First-principles data

Crystal	Space group	Functional	Phonon free energy at 50 K [meV atom⁻¹]	Phonon free energy at 100 K [meV atom⁻¹]	Phonon free energy at 200 K [meV atom⁻¹]	Phonon free energy at 298 K [meV atom⁻¹]	Phonon free energy at 600 K [meV atom⁻¹]	Phonon free energy at 1000 K [meV atom⁻¹]
Cr4MgAgSe8	F-43m	r2SCAN meta-GGA	31	27	8	-22	-156	-393
h-RuZrP	P-62m	r2SCAN meta-GGA	40	37	23	-2	-118	-331
Rb3KS2	P-4m2	r²SCAN+rVV10	18	11	-18	-59	-229	-515
Ho6RhBi2	P-62m	r²SCAN+rVV10	15	6	-26	-71	-252	-552
UO2(H2PO2)2·H2O	P21/c	r²SCAN+rVV10	152	150	141	126	56	-82
SnSbBS4	P21	r²SCAN+rVV10	47	43	24	-4	-129	-353
Fe5B2	Cmmm	r2SCAN meta-GGA	64	63	55	39	-45	-213
PdSeO3	C2/m	r²SCAN+rVV10	67	64	53	33	-61	-241
BaKB5O9	P21/c	r2SCAN meta-GGA	113	111	104	91	25	-110
Co2DySi2	I4/mmm	r2SCAN meta-GGA	48	46	34	13	-90	-285
Zn2Ge3O8	P4332	r2SCAN meta-GGA	76	75	68	54	-21	-176
MnGeSe3	P21/m	r²SCAN+rVV10	26	21	-2	-36	-184	-439
TaInBa4O8	Cmmm	r2SCAN meta-GGA	48	45	29	5	-109	-317
WGd6O12	R-3	r2SCAN meta-GGA	58	55	44	25	-73	-258
TaIrO4	I41md	r2SCAN meta-GGA	72	71	62	47	-36	-200
CuCr2S4	Fd-3m	r2SCAN meta-GGA	44	42	30	8	-99	-300
CsVO3	Pbcm	r2SCAN meta-GGA	62	57	40	14	-101	-309
In3ScS6	P21/m	r2SCAN meta-GGA	35	31	14	-14	-142	-370
FeYSi	P4/nmm	r2SCAN meta-GGA	37	35	20	-6	-125	-343
SrZnS2O8	R-3	r2SCAN meta-GGA	89	87	77	61	-21	-181
mixed-valence perovskite AuCsI3	-	r²SCAN+rVV10	9	-4	-46	-101	-312	-652
DySCl	P21/c	r2SCAN meta-GGA	32	27	8	-22	-157	-395
Ba2ZnP2	Ibam	r²SCAN+rVV10	26	21	-2	-37	-185	-442
MnCr2Se6	C2/m	r²SCAN+rVV10	30	26	6	-24	-161	-402